r2SCAN gives neutral As_Ga (next to 1 N) in Ga₃B₅N₄As₄ (Cm, #8) (32-atom simulation cell) (remark: doubtful) a density of states within about 0.4 eV of the Fermi energy of 0.081 states/eV per atom. vdW-DF2 gives FePt₂Ni (P4/mmm, #123) a density of states within about 0.4 eV of the Fermi energy of 1.046 states/eV per atom, an electron spin polarization in an energy window around EF of -47.02 % and a maximum spin magnetic moment on a single atom of 2.959 μB. HISS gives Cl_S in La₈P₃NS₃ (R3̄m, #166) (sublattice concentration 1/6) a density of states within about 0.4 eV of the Fermi energy of 0.505 states/eV per atom. SOGGA predicts that Hf6N5 (C2/m) has a density of states within about 0.4 eV of the Fermi energy of 0.344 states/eV per atom. HSE06 predicts that neutral V_Ir in La₄IrPdTe₂ (P2/m, #10) (32-atom simulation cell) has a density of states within about 0.4 eV of the Fermi energy of 0.564 states/eV per atom. WC gives TaW₂CN₂ (P3m1, #156) a density of states within about 0.4 eV of the Fermi energy of 0.304 states/eV per atom. r2SCAN+SOC predicts that Pb_In in Au₂CuIn (I4̄m2, #119) (sublattice concentration 1/9) has a density of states within about 0.4 eV of the Fermi energy of 0.281 states/eV per atom. PBEsol predicts that neutral Ni_Al (next to 6 Al, 1 Ni, 3 Pt and 4 Ru) in Ru₂PtNiAl₄ (R3̄m, #166) (32-atom simulation cell) (remark: doubtful: the average over energy may be far from the value at the Fermi level itself, and can even change the other way) has a density of states within about 0.4 eV of the Fermi energy of 0.407 states/eV per atom.